According to PBEsol ΔSCF on HSE06 geometries, a Si atom (bonded to 4 O at 1.58 to 1.81 Å; 3.9 Å from the defect's centre; 3.0 Å into the amorphous SiO2 from the interface) at an O vacancy (charge +1; spin moment 1 μB; 4.6 Å into the amorphous SiO2 from the interface) in a stack of SiO2/4H-SiC(1-100) (remark: atoms' shifts narrowly missed their lab check; one small model of the interface; the mean of any spin-split line; atoms move off their sites; the frozen core made Si's shifts 12% too large in test molecules; not converged with the cell's size) has a Si 2p core-level shift relative to the same atom in the defect-free structure of 0.73 eV.
According to PBEsol ΔSCF on HSE06 geometries, a Si atom (bonded to 1 Cl at 2.06 Å and 3 Si at 2.34 to 2.39 Å; bonded to the added Cl; 1.4 Å into the Si from the interface) at a Si dangling bond (backed by three Si) with added Cl (charge 0; 0.4 Å into the Si from the interface) in a stack of nitrided SiO2 on Si(001) (remark: atoms' shifts narrowly missed their lab check; one small model of the interface; the frozen core made Si's shifts 12% too large in test molecules) has a Si 2p core-level shift relative to the mean binding energy inside defect-free Si of 0.77 eV, a Si 2p core-level shift in the initial-state approximation, relative to the average for atoms inside the silicon in the absence of the defect of 0.56 eV and a ΔBE(Si 2p), final-state term, w.r.t. mean line inside defect-free Si of 0.21 eV.